Computed values

The etch step (*NH)Si(CH3)3 + HF(g) → *NH2 + SiF(CH3)3(g) (HF breaking the last Si-N back bond) on OH-terminated SiO2(101) (α-cristobalite, single silanols, 4.9 OH nm⁻²) (simulation cell of 1.63 nm²) was studied in HSE06-D3(BJ)//r2SCAN+rVV10 with a ωB97M-V cluster correction (remark: not checked against measurements), where its reaction energy ΔE_r (free reactants → free products) equals -0.61 eV, its reaction energy from separated reactants to adsorbed products equals -1.16 eV and its desorption energy E_des of the volatile product equals 0.55 eV.